Task: estimate the DFT-HSE06 result for Cd4Zn2S3Te3 [Cm] (+1% biaxial strain in the (001) plane).
Answer: theoretical band gap 1.0 eV